First-principles data

When In2GaAs3 (space group No. 36) is calculated with HSEsol, the calculated E_gap is 0.5 eV.
When SrSc2O4 (space group No. 40) (+1% biaxial strain in the (010) plane) is calculated with HISS, the calculated E_gap is 5.7 eV.
When KGaSi (space group No. 187) is calculated with r²SCAN0, the calculated E_gap is 1.1 eV.
When CuScCl4 (space group No. 82) (on the lattice of CuInCl4) is calculated with vdW-DF3-opt2, the calculated E_gap is 2.2 eV.
We ran sX-LDA on B8 BaO and found that its calculated E_gap is 3.5 eV. As measured, BaO (Fm-3m) has a band gap of 3.9 eV.
When stannite Cu2ZnGeSe4 (+3.6% shear strain between [001] and [100]) is calculated with HSE06 hybrid DFT, the calculated E_gap is 0.9 eV. As measured, unstrained Cu2ZnGeSe4 (phase not stated) has a band gap of 1.57 eV (300 K, direct, average or recommended value).
We ran HSE06 hybrid DFT on Ta4Nb4NiPd3 (space group No. 107) (at 6 GPa) and found that its calculated E_gap is 0.0 eV.
We ran N12-SX on HP1-SiS2 (space group No. 14) (+0.8% uniaxial strain along [010]) and found that its calculated E_gap is 4.4 eV.
We ran RS-DDH on Mg3SeO2 (space group No. 36) and found that its calculated E_gap is 4.2 eV.
When Ti2S4Br3Cl (space group No. 1) is calculated with HISS+SOC, the calculated E_gap is 2.3 eV.
We ran DFT (PBEsol) on ZnTiPt6 (space group No. 123) and found that its calculated E_gap is 0.0 eV.
We ran LMBJ on Sn2O3 (space group No. 12) and found that its calculated E_gap is 2.1 eV.